- SiGe (P3m1), -1% uniaxial strain along [0001]: PBE E_strain 1.129 meV atom⁻¹, uniaxial stress (tension positive) -1.569 GPa
- InN4Sc2Y (R-3m, No. 166), uniaxial strain ε = -2.4% along [0001]: PET-MAD-S 1.6+D3(BJ) (machine-learned potential) E_strain 7.448 meV atom⁻¹, uniaxial stress (tension positive) -8.122 GPa